Computed values

NbGa₃(001) [I4/mmm]/Ca₃Ti₂O₇(100) [Cmc2₁] | r²SCAN+rVV10 | shortest distance across: 2.20 Å | interface dipole: 2.64 eV